Computed values

With HSE06 hybrid DFT, we obtain for a Zn-for-In substitution neighboring an In vacancy in bixbyite indium sesquioxide [Ia-3] (charge -1, spin 1/2, on the In site with 6 O at a mean 2.18 Å and the In site with 6 O at a mean 2.19 Å, about C1 symmetry, nucleus: In with 6 O at 2.14 to 2.35 Å, 3.21 Å from the atom with the most spin) a ¹¹⁵In nuclear quadrupole coupling constant of 179 MHz, a η$_{EFG}$ of 0.45, a N↑ − N↓ in the atom's Voronoi cell of -0.002 electrons, a s contribution to the site's PAW-sphere spin magnetisation of -0.001 electrons and a p-projected spin magnetization within the atom's PAW sphere of -0.002 electrons. Calculations on a free-standing (001) slab of polar orthorhombic (Pca21) ZrO$_2$ with 6 cation layers (polar axis c, 1×2 cell, with 1 × (O²⁻ added on the positive face and O²⁻ taken off on the negative face) per 53 Å² cell) with r2SCAN+rVV10 (remark: not checked against measurements) yield a mean d(M–O_2c) at the P⁺ surface of 1.99 Å, an average Bader charge of O_2c on the P+ surface of -1.27 e, a mean d(M–O_4c) at the P⁺ surface of 2.25 Å and an average Bader charge of O_4c on the P+ surface of -1.38 e. Calculations on NEt3 adsorbed on α-cristobalite SiO2(101) with 2.4 OSiMe3 and 2.4 OH per nm² (coverage 0.61 per nm², intact) with HSE06-D3//r2SCAN+rVV10 (remark: not checked against measurements; distant slab atoms move, so it may depend on the cell's size; one of several forms of this termination) yield an adsorption energy (negative if bound) of -0.55 eV. With transition-state theory on rev-vdW-DF2//r2SCAN+rVV10, we obtain for tetrakis(dimethylamido)hafnium adsorbed on a full inhibitor layer of pyridine (bound by pyridine → C5H4N* + ½ H2; 4.7 per nm²) on bare Cu(111) surface (1.48 nm² cell, gas at 10 Pa) (remark: not checked against measurements; with estimated vibrations) a base-10 logarithm of the equilibrium fractional coverage of the intact adsorbate at 250 °C, without reactions of -10.8.